Simulation summary

[LDA on r2SCAN+rVV10 geometries] polar o-phase (Pca21) ZrO2 (001) film with 12 layers of metal ions and vacuum on both sides, polar c axis, OH⁻ groups added to the positive face and H⁺ ions to the negative face, 1 of each per 27 Å² surface cell (remark: not checked against measurements): γ_surf (mean of both faces, relative to the crystal and free H2O at 0 K) = 1.26 J/m^2, energy with respect to the bulk monoclinic (P21/c) phase and isolated H2O at 0 K = 215.6 meV per cation, energy of the parent bulk crystal relative to the bulk monoclinic (P21/c) phase = 40.1 meV per cation